Calculated properties

compound	case	theory	remark	C 1s XPS chemical shift vs. C bonded to H, 2 C and Hf in the free HfCp(NMe2)3 molecule [eV]
α-cristobalite SiO2(101) with 4.9 Q³ silanols/nm²	C atom (in a molecule with no bond to the surface; bonded to H, 2 C and Hf; one of 5 alike) of intact adsorbed HfCp(NMe2)3, coverage 0.61 per nm²	HSE06 ΔSCF on r²SCAN+rVV10 geometries	not checked against measurements	0.39